Computed values

Crystal & Symmetry & Case & Functional & Result \\
\hline
Fe$_{2}$Se$_{3}$ & Imm2 & - & DFT (r2SCAN) & atomic volume 24.4 Å³ per atom \\
Hg$_{2}$NaSr & Fm$\bar{3}$m & wavelength: 800, thickness: 10 & DFT (PBEsol) & CIE 1976 colour parameter b* 43; CIE 1976 a,b chroma 44; solar absorptance of a flat surface 23 %; light transmittance τ$_{v}$ of a layer of thickness 10 nm under daylight illumination 72 %; spectral width of the hyperbolic region 0.00 eV; polarised reflectance contrast ΔR at 800 nm 0 points \\